HSE06 run on 4H-SiC (P63mc), interstitial O, net spin 1 μB at charge +1 and 0 μB at charge 0, in a metastable form at charge 0 finished: mass-weighted atomic displacement between the relaxed +1 and 0 charge states = 3.71 amu^½ Å, maximum atomic displacement between charge states +1 and 0 = 0.46 Å
HSE06 run on baddeleyite-type hafnium dioxide, Te on the O site, 4-fold Hf-coordinated O site, mean distance 2.20 Å, total magnetic moment 1 μB for q = +5 and 0 μB for q = +4, metastable configuration for q = +5 (remark: it has rearranged away from the named sites; one charge is never the lowest (negative U); an unsure charge correction) finished: mass-weighted atomic displacement between the relaxed +5 and +4 charge states = 3.45 amu^½ Å, maximum atomic displacement between charge states +5 and +4 = 0.19 Å
DD-r2SCAN run on elemental silicon, Mn at an interstitial site, overall spin moment 5 μB when the defect charge is +2, 4 μB when it is +1 finished: mass-weighted atomic displacement between the relaxed +2 and +1 charge states = 0.92 amu^½ Å, maximum atomic displacement between charge states +2 and +1 = 0.07 Å
HSE06 run on an O vacancy near the interface of amorphous HfO2 on amorphous Al2O3, 0.5 Å into the amorphous HfO2 from interface 2, at a site bonded to 1 Al + 3 Hf (remark: one site in one model; not converged with the cell's size; a lower structure may be missing; this method missed its lab check; includes rebonding) finished: ΔQ between the relaxed geometries of charge states +2 and 0 = 27.0 amu^½ Å
r2SCAN run on β-trisilicon tetranitride (P63/m, #176), S on the N site, on N bonded to 3 Si at 1.73 Å on average, magnetization 1 μB per cell at charge 0 and 0 μB per cell at charge -1 (remark: one charge is never the lowest (negative U)) finished: mass-weighted atomic displacement between the relaxed 0 and -1 charge states = 2.16 amu^½ Å, maximum atomic displacement between charge states 0 and -1 = 0.37 Å
r2SCAN run on beta-Ga2O3 (C2/m), Ag on Ga's site, on the Ga site with 6 O neighbours at a mean 2.00 Å, net spin 2 μB at charge 0 and 1 μB at charge -1 finished: mass-weighted atomic displacement between the relaxed 0 and -1 charge states = 1.98 amu^½ Å, maximum atomic displacement between charge states 0 and -1 = 0.24 Å
HSE06 run on gallium monoarsenide, As vacancy defect, overall spin moment 0 μB when the defect charge is +3, 1 μB when it is +2 (remark: one charge is never the lowest (negative U)) finished: mass-weighted atomic displacement between the relaxed +3 and +2 charge states = 4.94 amu^½ Å, maximum atomic displacement between charge states +3 and +2 = 0.31 Å
r2SCAN run on aluminium nitride, Ru on the Al site, overall spin moment 2 μB when the defect charge is -1, 3 μB when it is -2 (remark: the spin is unsure) finished: mass-weighted atomic displacement between the relaxed -1 and -2 charge states = 5.60 amu^½ Å, maximum atomic displacement between charge states -1 and -2 = 0.50 Å
HISS run on α-quartz silicon(IV) oxide, Zn on the Si site, overall spin moment 0 μB when the defect charge is 0, 1 μB when it is -1 finished: mass-weighted atomic displacement between the relaxed 0 and -1 charge states = 11.67 amu^½ Å, maximum atomic displacement between charge states 0 and -1 = 1.16 Å
HSE06 run on m-zirconium oxide, Si on the Zr site, spin state with total moment 0 μB for defect charge 0 and 1 μB for defect charge -1, metastable form of the defect at charge -1 finished: mass-weighted atomic displacement between the relaxed 0 and -1 charge states = 1.82 amu^½ Å, maximum atomic displacement between charge states 0 and -1 = 0.22 Å
DD-r2SCAN run on sapphire (aluminium oxide), Br on the O site, overall spin moment 0 μB when the defect charge is +1, 1 μB when it is 0 (remark: one charge is never the lowest (negative U)) finished: mass-weighted atomic displacement between the relaxed +1 and 0 charge states = 6.17 amu^½ Å, maximum atomic displacement between charge states +1 and 0 = 0.96 Å
HISS run on bixbyite yttrium(III) oxide, O vacancy defect, overall spin moment 0 μB when the defect charge is 0, 1 μB when it is -1 finished: mass-weighted atomic displacement between the relaxed 0 and -1 charge states = 2.04 amu^½ Å, maximum atomic displacement between charge states 0 and -1 = 0.10 Å
r2SCAN run on gallium mononitride, complex formed by a Ga vacancy defect and Sn on the Ga site, overall spin moment 2 μB when the defect charge is 0, 1 μB when it is -1 finished: mass-weighted atomic displacement between the relaxed 0 and -1 charge states = 1.45 amu^½ Å, maximum atomic displacement between charge states 0 and -1 = 0.09 Å
HSE06 run on hydrogen interstitial near the heterointerface of an amorphous HfO2 film on amorphous InGaZnO4, amorphous InGaZnO4 layer, 1.0 Å away from interface 1, bonded to 1 oxygen when the charge is +1, and to 1 indium and 1 zinc when it is -1 (remark: one site in one model; one charge is only metastable; the glass itself may hold the carrier; this method missed its lab check; includes rebonding) finished: ΔQ between the relaxed geometries of charge states +1 and -1 = 13.5 amu^½ Å
DD-r2SCAN run on zinc-blende SiGe, Tc on the Si site, atomically ordered alloy, net magnetization 1 μB/cell (q = 0), 0 μB/cell (q = -1) finished: mass-weighted atomic displacement between the relaxed 0 and -1 charge states = 0.83 amu^½ Å, maximum atomic displacement between charge states 0 and -1 = 0.04 Å
r2SCAN run on indium gallium zinc oxide (P2/m, #10), S on the O site, with an ordered cation distribution, O site with local environment 1 Ga + 3 In, mean neighbour distance 2.15 Å, net spin moment 1 μB when the charge is +5 and 0 μB when it is +4, in a metastable geometry when it is +4 (remark: it has rearranged away from the named sites; one charge is never the lowest (negative U); an unsure charge correction; one charge would lose its carrier to a band) finished: mass-weighted atomic displacement between the relaxed +5 and +4 charge states = 2.69 amu^½ Å, maximum atomic displacement between charge states +5 and +4 = 0.31 Å